Computed values

The (100) face of RhV<sub>4</sub>S<sub>8</sub> (#2) was studied in r²SCAN, where its ΔE<sub>ads</sub> of undissociated H<sub>2</sub> at the r²SCAN level equals -0.13 eV.

The (0001) face of Bi<sub>2</sub>Re<sub>3</sub>O<sub>12</sub> (#164) was studied in r²SCAN, where its ΔE<sub>ads</sub> of undissociated H<sub>2</sub> at the r²SCAN level equals -0.06 eV.

The (010) surface of Rh2SnAs (P21/c) was studied in r²SCAN, where its ΔE<sub>ads</sub> of undissociated H<sub>2</sub> at the r²SCAN level equals -0.17 eV.

The (001) face of Pd<sub>6</sub>AsS (#14) was studied in r²SCAN, where its ΔE<sub>ads</sub> of undissociated H<sub>2</sub> at the r²SCAN level equals -0.39 eV.

Within r²SCAN, the (111) face of Cu<sub>2</sub>NiAl (#123) is found to have a ΔE<sub>ads</sub> of undissociated H<sub>2</sub> at the r²SCAN level of -0.21 eV.

The (103) surface of MgNi2As2 (I4/mmm) was studied in r²SCAN, where its ΔE<sub>ads</sub> of undissociated H<sub>2</sub> at the r²SCAN level equals -0.06 eV.

The (201) face of Ca<sub>2</sub>Hf<sub>3</sub>O<sub>8</sub> (#2) was studied in r²SCAN, where its ΔE<sub>ads</sub> of undissociated H<sub>2</sub> at the r²SCAN level equals -0.15 eV.

Within r²SCAN, the (010) face of CuInS<sub>2</sub> (#8) is found to have a ΔE<sub>ads</sub> of undissociated H<sub>2</sub> at the r²SCAN level of -0.08 eV.

Within r²SCAN, the (100) face of OsTaO<sub>6</sub> (#225) is found to have a ΔE<sub>ads</sub> of undissociated H<sub>2</sub> at the r²SCAN level of -0.14 eV.

Within r²SCAN, the (01-12) surface of LuBiO2 (R-3m) is found to have a ΔE<sub>ads</sub> of undissociated H<sub>2</sub> at the r²SCAN level of -0.14 eV.

The (100) surface of Y3AlBr3 (Pm-3m) was studied in r²SCAN, where its ΔE<sub>ads</sub> of undissociated H<sub>2</sub> at the r²SCAN level equals -0.28 eV.

The (114) face of Mg<sub>8</sub>ZrHg<sub>7</sub> (#25) was studied in r²SCAN, where its ΔE<sub>ads</sub> of undissociated H<sub>2</sub> at the r²SCAN level equals -0.46 eV.